Simulation summary

| Compound | Space group | System | Method | Frequency of the lowest Γ-point optical mode (negative values denote imaginary frequencies) [cm-1] |
|---|---|---|---|---|
| Li2TlAsBr6 | R-3 | in the Li2TlSbBr6 lattice | DFT (r2SCAN) | 20.68 |
| 3R-MoS2 | - | - | DFT (LDA) | 294.7 |
| SrAl2O4 | P6322 | on the lattice of BaAl2O4 | MACE-MPA-0 (machine-learned potential) | -99.70 |
| SrPdH6 | R-3m | - | MACE-MPA-0 (machine-learned potential) | 69.93 |